First-principles data

Within r²SCAN, Sn₆Fe₆Sc (P6/mmm) is found to have an average phonon frequency of the Sc atoms of 170 cm^-1, an average phonon frequency of the Fe atoms of 187 cm^-1 and an average phonon frequency of the Sn atoms of 131 cm^-1.
wurtzite-stannite HgCu₂GeS₄ was studied in r²SCAN, where its average phonon frequency of the Cu atoms equals 114 cm^-1, its average phonon frequency of the Hg atoms equals 57 cm^-1, its average phonon frequency of the Ge atoms equals 201 cm^-1 and its average phonon frequency of the S atoms equals 264 cm^-1.
wurtz-kesterite FeAg₂SiS₄ was studied in r²SCAN, where its average phonon frequency of the Ag atoms equals 69 cm^-1, its average phonon frequency of the Fe atoms equals 168 cm^-1, its average phonon frequency of the Si atoms equals 378 cm^-1 and its average phonon frequency of the S atoms equals 261 cm^-1.
Within r2SCAN+rVV10, AuF (Pnma) is found to have an average phonon frequency of 204 cm^-1, a Debye temperature from the mean lattice vibrational frequency of 391 K, a largest phonon band gap of 54 cm^-1, a zero-point vibrational energy of 37.9 meV atom⁻¹ and a heat capacity per unit mass at constant volume and 298 K of 0.209 kJ/(kg K).
Within r²SCAN, HfMgN₂ (R-3m) is found to have an average phonon frequency of the Mg atoms of 289 cm^-1, an average phonon frequency of the Hf atoms of 156 cm^-1 and an average phonon frequency of the N atoms of 506 cm^-1.
LiLa2VO6 (P-1) was studied in r²SCAN, where its average phonon frequency of the Li atoms equals 418 cm^-1, its average phonon frequency of the La atoms equals 138 cm^-1, its average phonon frequency of the V atoms equals 416 cm^-1 and its average phonon frequency of the O atoms equals 403 cm^-1.
Nb₃ZrO₆ (R-3) was studied in r²SCAN, where its average phonon frequency of the Zr atoms equals 228 cm^-1, its average phonon frequency of the Nb atoms equals 249 cm^-1 and its average phonon frequency of the O atoms equals 437 cm^-1.
RbInSe₂O₆ (Pnma) was studied in r²SCAN, where its average phonon frequency of the Rb atoms equals 74 cm^-1, its average phonon frequency of the In atoms equals 167 cm^-1, its average phonon frequency of the Se atoms equals 253 cm^-1 and its average phonon frequency of the O atoms equals 424 cm^-1.
Ag₂BaGeSeS₃ (P1) was studied in r2SCAN+rVV10, where its average phonon frequency of the Ag atoms equals 72 cm^-1, its average phonon frequency of the Ba atoms equals 82 cm^-1, its average phonon frequency of the Ge atoms equals 209 cm^-1, its average phonon frequency of the Se atoms equals 143 cm^-1 and its average phonon frequency of the S atoms equals 232 cm^-1.
H₃PO₄ (P2₁/c) was studied in r2SCAN+rVV10, where its average phonon frequency of the H atoms equals 1581 cm^-1, its average phonon frequency of the P atoms equals 629 cm^-1 and its average phonon frequency of the O atoms equals 505 cm^-1.
Within r2SCAN+U, Sr2MnSbO6 (I4/m) is found to have an average phonon frequency of the Sr atoms of 134 cm^-1, an average phonon frequency of the Mn atoms of 280 cm^-1, an average phonon frequency of the Sb atoms of 248 cm^-1 and an average phonon frequency of the O atoms of 401 cm^-1.
RhTeCl (C2/m) was studied in r2SCAN+rVV10, where its average phonon frequency of the Rh atoms equals 177 cm^-1, its average phonon frequency of the Te atoms equals 141 cm^-1 and its average phonon frequency of the Cl atoms equals 183 cm^-1.
Cr₄CuGeS₈ (F-43m) was studied in r²SCAN, where its average phonon frequency of the Cu atoms equals 125 cm^-1, its average phonon frequency of the Cr atoms equals 235 cm^-1, its average phonon frequency of the Ge atoms equals 171 cm^-1 and its average phonon frequency of the S atoms equals 266 cm^-1.
CdMn2O4 (I41/amd) was studied in r2SCAN+U, where its average phonon frequency of the Cd atoms equals 131 cm^-1, its average phonon frequency of the Mn atoms equals 270 cm^-1 and its average phonon frequency of the O atoms equals 436 cm^-1.
Within r²SCAN, TiAlY₃S₇ (P6₃) is found to have an average phonon frequency of 221 cm^-1, a Debye temperature from the mean lattice vibrational frequency of 424 K, a largest phonon band gap of 68 cm^-1, a zero-point vibrational energy of 41.1 meV atom⁻¹ and a heat capacity per unit mass at constant volume and 298 K of 0.474 kJ/(kg K).
MgRb₂H₄ (Pnma) was studied in r²SCAN, where its average phonon frequency of the Rb atoms equals 62 cm^-1, its average phonon frequency of the Mg atoms equals 214 cm^-1 and its average phonon frequency of the H atoms equals 745 cm^-1.
Sr5Al2As6 (Pbam) was studied in r2SCAN+rVV10, where its average phonon frequency of the Sr atoms equals 116 cm^-1, its average phonon frequency of the Al atoms equals 257 cm^-1 and its average phonon frequency of the As atoms equals 142 cm^-1.
Within r2SCAN+rVV10, Al₂EuSe₄ (Cccm) is found to have an average phonon frequency of the Eu atoms of 74 cm^-1, an average phonon frequency of the Al atoms of 314 cm^-1 and an average phonon frequency of the Se atoms of 144 cm^-1.
Within r²SCAN, RuCuF₇ (Imma) is found to have an average phonon frequency of the Cu atoms of 205 cm^-1, an average phonon frequency of the Ru atoms of 282 cm^-1 and an average phonon frequency of the F atoms of 313 cm^-1.
Within r²SCAN, NaZn(CO₃)(OH) (Pc) is found to have an average phonon frequency of the Na atoms of 168 cm^-1, an average phonon frequency of the Zn atoms of 181 cm^-1, an average phonon frequency of the H atoms of 1689 cm^-1, an average phonon frequency of the C atoms of 1003 cm^-1 and an average phonon frequency of the O atoms of 489 cm^-1.
Within r2SCAN+U, NbCrBiO₆ (Cmm2) is found to have an average phonon frequency of 351 cm^-1, a Debye temperature from the mean lattice vibrational frequency of 674 K, a largest phonon band gap of 13 cm^-1, a zero-point vibrational energy of 65.3 meV atom⁻¹ and a heat capacity per unit mass at constant volume and 298 K of 0.385 kJ/(kg K).
ZrBa₂Te₂S₂ (I4/mmm) was studied in r2SCAN+rVV10, where its average phonon frequency equals 130 cm^-1, its Debye temperature from the mean lattice vibrational frequency equals 249 K, its largest phonon band gap equals 77 cm^-1, its zero-point vibrational energy equals 24.1 meV atom⁻¹ and its heat capacity per unit mass at constant volume and 298 K equals 0.244 kJ/(kg K).
Ce₃LiNa₄Se₈ (R-3m) was studied in r2SCAN+rVV10, where its average phonon frequency of the Na atoms equals 143 cm^-1, its average phonon frequency of the Li atoms equals 158 cm^-1, its average phonon frequency of the Ce atoms equals 119 cm^-1 and its average phonon frequency of the Se atoms equals 113 cm^-1.
GaK₃O₃ (C2/m) was studied in r²SCAN, where its average phonon frequency of the K atoms equals 135 cm^-1, its average phonon frequency of the Ga atoms equals 241 cm^-1 and its average phonon frequency of the O atoms equals 357 cm^-1.